Simulation summary

At the HSE level, monoclinic KZrPO5 (space group C2/c) shows a theoretical band-gap energy of 5.6 eV. According to HSE, Bi2O2Se (space group I4/mmm) (+3% biaxial strain in the (100) plane) has a theoretical band-gap energy of 0.8 eV. According to GLLB-SC, cubic SiC2N4 (space group Pn-3m) has a theoretical band-gap energy of 7.0 eV. At the LDA level, cubic Cs2NaAlH6 (space group Fm-3m) shows a theoretical band-gap energy of 1.8 eV.